DFT results

Q: What does r²SCAN give for the (0001) surface of ErCuGe [P63mc] (ending in half a plane of Er over Cu and, on the other side, ending in half a plane of Er over Ge)?
A: The average surface formation energy is 1.72 J m⁻² and the mean surface stress (f_xx + f_yy)/2 (tension positive) is 1.2 N/m.